Simulation summary

Calculations on the reaction CoCp(CO)2* → Co(cyclo[CCHCHCHCH])(CO)2* + H* on Si-terminated CoSi2(111) precovered with 5.4 CH3 per nm² (surface cell area 1.49 nm²) with r2SCAN+rVV10//rev-vdW-DF2 (remark: the same calculation in rev-vdW-DF2 missed its lab check on clean surfaces' barriers; the surface itself rearranges) yield an activation barrier relative to the adsorbed reactant of 1.05 eV and an energy of the activated complex relative to the reactant in the gas phase of -0.20 eV.
Calculations on a Ta atom (in Br5Ta; bonded to 5 Br, and to O of the surface) of reacted TaBr5 (turned into Br5HOTa (with OH from the slab, with no bond to the surface)) on α-Al2O3 (0001) (hydroxylated, bridging OH: 15.3 nm⁻²) (adsorbed at an areal density of 0.73/nm²) with r2SCAN ΔSCF on r2SCAN+rVV10 geometries (remark: not checked against measurements; other products may be lower; less sure, as electrons probably drifted into a level that the hole pulls down; less sure for a transition metal in a compound) yield a tantalum 4f7/2 core-electron binding energy shift (ΔCEBE) from Ta bonded to 5 Br in gaseous TaBr5 of -2.54 eV and a final-state relaxation contribution to the Ta 4f7/2 chemical shift from tantalum bonded to 5 bromine atoms in the free TaBr5 molecule of -0.88 eV.
With rev-vdW-DF2, we obtain for CH adsorbed on the η2-phase CuAl (001) surface, Al/Cu-terminated, in the b < c < a cell setting (surface cell area 1.23 nm²) (remark: the surface itself rearranges; at best metastable in rev-vdW-DF2; lies above a mixture of thinner and denser layers in rev-vdW-DF2) a work function Φ at 10.6 nm⁻² of 3.84 eV and a Δq_Bader per adsorbate (mean, negative for electron gain) at 10.6 nm⁻² of -1.71 e.
With r2SCAN+rVV10, we obtain for wurtzite-type ZnO with cadmium substituted on 8.33% of the cation sites ((0001) film, -3% epitaxial strain, one Zn44Cd4O48 SQS supercell) (remark: not checked against measurements) an ε_⊥^S (static, E ⊥ c) of 8.75 and a static dielectric constant along c at fixed strain of 9.29.
Calculations on a Cl atom (in Cl3Ta; bonded to Ta; accepting an H bond from O; Cl-Ta 2.33 Å; one of 2 alike) of the adsorbed product of the step O-H* + O-TaCl4* → (O)2TaCl3* + HCl (earlier: TaCl5 binds at O-H and loses Cl as HCl) on SiO2 (amorphous, 4.1 surface OH per nm²) (adsorbed at an areal density of 0.69/nm²) with PBEsol ΔSCF on r2SCAN+rVV10 geometries (remark: not checked against measurements; one small patch, and a learned potential made the glass; the surface is metastable, as it has a lower form; the product may have lower forms) yield a Cl 2p3/2 core-level shift vs. the mean of the 5 Cl atoms bonded to Ta in gas-phase TaCl5 of -0.50 eV.
Calculations on the gas-phase protolysis ScCp2Cl + HCl → ScCpCl2 + CpH with transition-state theory with Eckart tunneling on PBE0-D3(BJ)//ωB97X-D3(BJ) (remark: the same calculation in ωB97M-V missed its lab check on rates) yield a log₁₀ of the rate coefficient in cm³ molecule⁻¹ s⁻¹ at 100 °C in the high-pressure limit of -13.8, a log₁₀ of the rate coefficient in cm³ molecule⁻¹ s⁻¹ at 200 °C in the high-pressure limit of -13.8, a log₁₀ of the rate coefficient in cm³ molecule⁻¹ s⁻¹ at 300 °C in the high-pressure limit of -13.7 and a log₁₀ of the rate coefficient in cm³ molecule⁻¹ s⁻¹ at 400 °C in the high-pressure limit of -13.7.
With r2SCAN ΔSCF on r2SCAN+rVV10 geometries, we obtain for a C atom (in C2H3O2; bonded to 2 O and C) of reacted acetic acid (split into C2H3O2 (on Zr) and H (on O)) on hydroxylated m-ZrO2(001) at a bridging OH coverage of 7.5 nm⁻² (adsorbed at an areal density of 0.93/nm²) (remark: its lab check passed, but had no case like this; other products may be lower; less sure, as electrons probably drifted into a level that the hole pulls down) a C 1s binding energy (referenced to the vacuum level of the adsorbate-free surface, calibrated to one measured line) of 293.48 eV.
With PBEsol ΔSCF on r2SCAN geometries, we obtain for sulfur substituting for oxygen paired with calcium substituting for hafnium in monoclinic hafnium oxide (P2_1/c) (charge -2, on the O site with 3 Hf at 2.04 to 2.14 Å, atom: Hf with 6 O at 2.06 to 2.22 Å and 1 S at 2.40 Å, 2.4 Å from the defect) (remark: such values missed their lab check, which had only other elements; the frozen core may make Hf's shifts 10 to 20% too large) a Hf 4f core-level shift (CLS) referenced to the ideal bulk crystal of -0.67 eV.
Calculations on the elementary step HCOOH* → HCO* + OH* on Ru(10-15) at an O precoverage of 8.9 nm⁻² (surface cell area 1.35 nm²) with rev-vdW-DF2 (remark: this method missed its lab check on clean surfaces' barriers; the barrier may be too high, as the path starts above the reactants' lowest state; the layer rearranges into a higher form than its reference, and a lower one may exist; the search may have missed a lower arrangement of the layer) yield an activation barrier relative to the adsorbed reactant of 1.27 eV and a ΔΔE_TS (covered − clean, each vs. gas phase) of 1.16 eV.
Calculations on an In atom (with a share of the trapped electrons; neighbours O at 2.12, 2.15 and 2.21 Å; nearest metal In at 2.99 Å; 1.71 Å from the defect) at an O vacancy with one H 4.0 Å away (charge -1; as H on metal; the missing O was bonded to 4 In; the metals nearest to the vacant site are In at 1.7 Å, In at 1.9 Å, In at 2.0 Å, Zn at 3.7 Å and Ga at 3.8 Å) in a-In–Ga–Zn–O with cation ratio In:Ga:Zn = 4:1:1 with r2SCAN ΔSCF (remark: not checked against measurements; a learned potential made the glass; metals trap two of the electrons, and in HSE06 such forms are almost never as stable as charge +1; without the cell's charged background, about 0.2 eV higher per unit of positive charge) yield a ΔBE(In 3d) relative to the In mean in the defect-free film of -0.16 eV.
With RPBE//rev-vdW-DF2, we obtain for the decomposition SiFCH3* → CH3* + SiF* on MoSi2(110) (tetragonal, Mo/Si-terminated) (remark: not checked against measurements) a reaction energy relative to isolated adsorbed species, without coadsorbate interactions of 0.54 eV.
With optB88-vdW on rev-vdW-DF2 geometries, we obtain for an ordered monolayer of the alcohol C18H38O (R-OH → RO* + H*, R = octadecyl, H* on a surface anion) on clean rutile SnO2(110) (Γ = 2.33 molecules nm⁻², 1/cell) (remark: not checked against measurements; sensitive to the slab's thickness) a grafting energy per molecule from the vapour onto the ungrafted surface (favourable when negative) of -3.94 eV.
Calculations on the indium vacancy paired with a gallium-on-zinc antisite defect in IGZO (InGaZnO4) (P2/m) (cation-ordered model, 6-fold O-coordinated In site, mean neighbour distance 2.19 Å, spin moment 1 μB at charge +1 and 2 μB at charge 0, higher-energy local minimum at charge +1) with DD-r2SCAN (remark: may be a broken-symmetry spin state; one charge is never the lowest (negative U); the same atoms are lower as another defect) yield a (+1/0) charge transition level above the VBM of 1.21 eV and a (+1/0) charge transition level below the CBM of 2.87 eV.
With HSE06 ΔSCF on r2SCAN geometries, we obtain for an O atom (neighbours Zn at 2.04 Å (which has 4 O), In at 2.15 Å (6 O), In at 2.17 Å (5 O), In at 2.42 Å (6 O); 3.99 Å from the defect) at an O vacancy holding one H (charge +1; as H on metal; the missing O was bonded to 3 In; nearest metals In at 2.1 Å, In at 2.2 Å, In at 2.5 Å, Zn at 3.1 Å and Zn at 3.1 Å) in amorphous In-Zn oxide (In:Zn = 2:1) (remark: not checked against measurements; a learned potential made the glass; without the cell's charged background, about 0.2 eV higher per unit of positive charge) a ΔBE(O 1s) relative to the O mean in the defect-free film of 0.62 eV.
Calculations on two-step (AB) thermal ALD of Co on single-crystal Co(0001), A = CoCl2, B = CH3CH2OH (doses: 10 Pa for 2 s then 100 Pa for 10 s, with 5 s purges) with a mean-field microkinetic model on rev-vdW-DF2 (worse than guessing on published processes) (remark: this model missed its lab check; growth may be false or begin too cold, as the functionals may put it too far downhill; may miss an oxide, with no Hubbard U; no growth of Co, with solid CoCl2 favoured; growth may be false, as a reactant would probably just condense) yield a net number of Co atoms deposited per unit area per cycle at 200 °C of 0.00 atoms/nm².
With rev-vdW-DF2, we obtain for an adlayer of MeCp on Al-terminated D023-ZrAl3(110) (surface cell area 2.45 nm²) a work function Φ at 1.6 nm⁻² of 3.79 eV, a Δq_Bader per adsorbate (mean, negative for electron gain) at 1.6 nm⁻² of -0.80 e, a work function Φ at 2.0 nm⁻² of 3.82 eV, a Δq_Bader per adsorbate (mean, negative for electron gain) at 2.0 nm⁻² of -0.81 e, a work function Φ at 2.4 nm⁻² of 3.82 eV and a Δq_Bader per adsorbate (mean, negative for electron gain) at 2.4 nm⁻² of -0.80 e.
Calculations on an M-phase (P21/c) Hf0.5Zr0.5O2 (-111) film with 6 layers of metal ions and vacuum on both sides (Hf and Zr in alternate planes, with 2 H2O taken up on each face, doped with 1 Sr for Hf and 1 O vacancy per 44 Å² cell, dopants in the middle layers) with r2SCAN+rVV10 (remark: not checked against measurements) yield a ⟨ECoN⟩ of Sr of 6.2, a mean distance from Sr to its bonded neighbours of 2.436 Å, a mean net atomic charge of Sr from Bader analysis of 1.60 e, a smallest separation between strontium and a vacant oxygen site of 1.66 Å and a mean per-bond change in bond vector at large distances from the dopants of 0.04 Å.
Calculations on the gas-phase abstraction Al(CH3CH(CH3)O)(CH3)2 + CF3 → Al(CH3C(CH3)O)(CH3)2 + CHF3 with r2SCAN-D4//ωB97X-D3(BJ) (remark: the same calculation in ωB97M-V missed its lab check on activation energies) yield an enthalpic barrier at 298 K from infinitely separated reactants along the doublet reaction path of -14.5 kJ/mol.
Calculations on the band of the Si-N stretch of NH bonded to Hf and two Si (one mode per cell) at the reacting site after the step N-H* + Hf(NMe2)4 → N-Hf(NMe2)3* + HNMe2 on Si3N4 (amorphous, surface NH2: 4.3 nm⁻², surface NH: 4.3 nm⁻²) (cell area 1.2 nm²) with rev-vdW-DF2 (remark: not checked against measurements; one small patch, and a learned potential made the glass; the product may have lower forms) yield an out-of-plane IR intensity per cell of 6.4 km/mol.
With rev-vdW-DF2 on r2SCAN+rVV10 geometries, we obtain for one H2 molecule in GeSe2 glass (at one cell's bottleneck, in a ring of 10 Ge and 10 Se atoms, centred 2.5 Å from the nearest atom of the undisturbed glass, closest contact H to Se 2.54 Å) (remark: not checked against measurements; a learned potential made the glass) an energy barrier for permeation from the gas phase to the highest saddle point on the most favourable path through the glass of 0.14 eV and an activation energy for diffusion, from the most stable site to the top of the easiest path through the glass of 0.27 eV.
Calculations on interstitial H (charge +1; 1.2 Å into the amorphous HfO2 from the SiO2/HfO2 interface nearest the channel's lower face; nearest its centre are H at 0.0 Å, O at 1.0 Å and O at 2.4 Å) in a stack of HfO2-on-SiO2 dielectric stack on the (110) surface of silicon with PBEsol on HSE06 geometries (remark: atoms' shifts narrowly missed their lab check; one small model of the interface) yield a change in initial-state O 1s binding energy caused by the defect at one atom 2.8 Å from its centre of 0.57 eV, a change in initial-state O 1s binding energy caused by the defect at one atom 3.0 Å from its centre of 0.30 eV, a change in initial-state O 1s binding energy caused by the defect at one atom 3.1 Å from its centre of 0.23 eV, an initial-state O 1s BE shift due to the defect for the atom with the lower of 2 distinct values 3.2 Å from its center of 0.07 eV, a defect-induced chemical shift of the oxygen 1s binding energy (initial state, one atom, higher-valued of 2 environments at 3.2 Å from the defect centre) of 0.18 eV and a change in initial-state Si 2p binding energy caused by the defect at one atom 3.2 Å from its centre of 0.29 eV.
With r2SCAN+rVV10, we obtain for a gain peak (mostly the bend of CH bonded to two C; the higher in wavenumber of 2 such) in the infrared difference spectrum (after less before, reacting groups only, field normal to the surface, 20 cm-1 line width) of the step aniline → NHPh* + H* (aniline dissociates at a bond to H) on clean Cu(111) (cell area 0.9 nm²) (remark: not checked against measurements; the product may have lower forms) an IR band strength gained per cell, quoted for a single line with the same peak height of 2.5 km/mol.
Calculations on P on Si's site next to P on Si's site in ZrSiO4 (I41/amd) (charge +1, spin 1/2, about Cs symmetry, nucleus: Si with 4 O at 1.61 to 1.63 Å, 3.65 Å from the atom with the most spin, mean of 2 alike) with PBEsol on HSE06 geometries (remark: this charge is never the stable one; the isotropic part lacks core polarization) yield a Fermi-contact hyperfine coupling a for silicon-29 of -0.52 MHz and a ²⁹Si dipolar hyperfine coupling T (A∥ = a_iso + 2T) of -0.58 MHz.
Calculations on Mn/β-Mo2N(001) (single adatom, clean surface) (no reaction with the surface) with RPBE (remark: the same calculation in r2SCAN+rVV10 missed its lab check) yield an adsorption energy relative to the isolated gas-phase atom (positive = exothermic) of 2.27 eV.
With r2SCAN+rVV10, we obtain for a single Ir adatom at a B step (with a triangular microfacet) of Re(0001) (remark: this method missed its lab check on metal adatoms) an E_ads at the step foot (vs. free atom, negative = bound) of -7.576 eV.
With HSE, we obtain for interstitial H in amorphous In-Ga-Mg oxide (In:Ga:Mg = 1:1:1) (remark: a learned potential made the glass; not checked against measurements; the RPA puts such levels lower in energy) a standard deviation across samples of the (+1/-1) charge transition level, using the most stable site for each charge state (hydride only for charge -1) of 0.13 eV and a σ over samples of E(+1/-1), each charge state at its most stable site of 0.19 eV.
Calculations on GaN(0001) with 3.8 × 10¹⁴ HF/cm² adsorbed on an initial termination of 75% Ga–NH2 and 25% Ga–NH3 (1.05 nm² surface cell) with r2SCAN+rVV10 (remark: the polar slab has an unscreened field) yield a mean Bader charge per added fluorine atom bonded to 1 Ga of -0.79 e and a r(F-Ga), average bond length for added F atoms bonded to 1 Ga of 1.821 Å.
Calculations on tantalum occupying one tungsten site in a single layer of 2H-WSe2 in vacuum with both in-plane lattice constants reduced by 2% with r2SCAN+rVV10 + spin-orbit coupling (remark: depends on the cell's size; a carrier spreads over the cell; such values missed their lab check) yield a (0/−1) charge transition level above the VBM of 0.42 eV, a (0/−1) charge transition level below the CBM of 1.00 eV and a CTL (0/-1) w.r.t. vacuum of -4.61 eV.
With r²SCAN, we obtain for an O atom (bonded to 1 In and 2 Zn; 3.98 Å from the defect) at an O vacancy (charge +2; the missing O was bonded to 1 In and 2 Zn; nearest metals Zn at 2.0 Å, In at 2.1 Å, Zn at 2.4 Å, Zn at 3.4 Å and Zn at 3.4 Å) in indium zinc oxide (amorphous, 1 In per 1 Zn) (remark: not checked against measurements; a learned potential made the glass; includes a lasting rearrangement of the glass; without the cell's charged background, about 0.2 eV higher per unit of positive charge; with the core hole its sign may differ) an initial-state oxygen 1s core-electron binding energy minus its mean value in the film without defects of -0.11 eV and a ΔE_B(O 1s, initial state) with respect to the same site in the defect-free cell of 0.04 eV.
With r²SCAN, we obtain for H_i near the m-HfO2(001)/a-SiO2 interface (0.2 Å into the amorphous SiO2 from interface 2, bonded to 1 O at charge +2, bonded to 1 Hf + 1 Si at charge -1, Fermi level at the VBM of monoclinic HfO2, against H2 molecules) (remark: one site in one model; includes a wider rearrangement of the stack; its rebonding leaves an atom further out short of a bond; the H stays a proton, with its electrons on the stack's own atoms; not checked against measurements) an E_form(q = 0) of 1.71 eV.
Calculations on interstitial Sn in amorphous ZrO2 (E_F = E_CBM − E_g/2) with r2SCAN+rVV10 on r2SCAN geometries (remark: not checked against measurements; a learned potential made the glass) yield a charge state with the lowest formation energy of 4 e.
With r2SCAN-D4/SMD//B3LYP-D4, we obtain for the breaking of the Hf-O bond in a cluster model of HfO2, Hf(OH)3-OHf(OH)3, by HF with H3O⁺ participation in the aqueous phase (3 additional explicit water molecules, 1 M preassociated etchant, incoming ligand binds to the metal first) (remark: this method missed its lab check; the metal has fewer neighbors than in many solids, so may react far more easily than its film; the metal may hold too few waters; ωB97M-V's barriers on metals are below measured ones; forms with a further bridge, which can be much lower, were left out) a Gibbs free energy barrier at 25 °C (largest rise from the reactants or any preceding minimum) of 49.6 kJ/mol and a log10 of the pseudo-first-order Eyring rate constant per bond in s⁻¹ at 25 °C and 1 mol/L preassociated etchant of 4.1.